DFT results

With HSE, we obtain for scandium niobium aluminum carbide (Sc2NbAlC) in P4/mmm, tetragonal a calculated energy band gap of 0.00 eV.

With DFT-LDA, we obtain for AgAl2CuS2Te2 in C2, monoclinic a heat of formation of -0.56 eV per atom.